According to LDA, a neutral Pt-on-Ge antisite in Pt6Ge2Si [P31m] (27-atom cell) has an average nearest-neighbor outward relaxation at the defect site of 0.117 Å and a maximum atomic displacement in the host lattice of 0.810 Å. According to PBE, a neutral vacancy on the O sublattice (4-fold site) in AlScO$_3$ [C2/m] (supercell size: 30 atoms) has an average nearest-neighbor outward relaxation at the defect site of -0.057 Å and a maximum atomic displacement in the host lattice of 0.139 Å. According to PBE, a neutral Al-on-Sc antisite in AlGa$_2$ScO$_6$ [R3] (supercell size: 40 atoms) has an average nearest-neighbor outward relaxation at the defect site of -0.128 Å and a maximum atomic displacement in the host lattice of 0.180 Å. According to PBEsol, a neutral C vacancy in rock-salt TaC [Fm-3m] (32-atom cell) has an average nearest-neighbor outward relaxation at the defect site of 0.043 Å and a maximum atomic displacement in the host lattice of 0.043 Å. According to PBE, a neutral Li-on-Na antisite in SrBa$_3$Li$_2$Na$_2$H$_{12}$ [P$\bar{4}$m2] (supercell size: 40 atoms) has an average nearest-neighbor outward relaxation at the defect site of -0.141 Å and a maximum atomic displacement in the host lattice of 0.172 Å. According to r2SCAN, a neutral Ge-on-Sn antisite in SnGe7Si2 [Cm] (40-atom cell) has an average nearest-neighbor outward relaxation at the defect site of -0.124 Å and a maximum atomic displacement in the host lattice of 0.151 Å. According to PBE, a neutral vacancy on the Sr sublattice in double perovskite TaAlSr$_2$O$_6$ [Fm$\bar{3}$m] (supercell size: 40 atoms) has an average nearest-neighbor outward relaxation at the defect site of 0.066 Å and a maximum atomic displacement in the host lattice of 0.076 Å. At the r2SCAN level, a neutral vacancy on the Sc sublattice in BiScO$_2$S [P$\bar{6}$m2] (supercell size: 30 atoms) shows an average nearest-neighbor outward relaxation at the defect site of 0.378 Å and a maximum atomic displacement in the host lattice of 0.500 Å.